DFT results

* a-InGaZnO4, Ga atom (bonded to 4 O; 2.97 Å from the defect) at interstitial H (charge -1; as H on metal; nearest metals Zn at 1.7 Å, Zn at 1.8 Å, Ga at 3.0 Å, Ga at 3.0 Å and Zn at 3.2 Å): HSE06 on r2SCAN geometries (remark: such values missed their lab check; a learned potential made the glass; usually not the lowest form at this charge) quadrupole coupling C_Q of ⁷¹Ga 14.4 MHz